Simulation summary

When a free-standing (112) slab, 0.66 nm thick, of niobium monophosphide [I41md, tetragonal] (non-symmetric slab, 6 layers of atoms, niobium-terminated upper face decorated with ordered oxygen adatoms at an areal density of 3.4 nm⁻²) is calculated with r²SCAN, the relaxed interlayer spacing d_1,2 (layers numbered from the top) is 0.325 Å, the relaxed interlayer spacing d_2,3 (layers numbered from the top) is 1.879 Å and the relaxed interlayer spacing d_3,4 (layers numbered from the top) is 0.346 Å.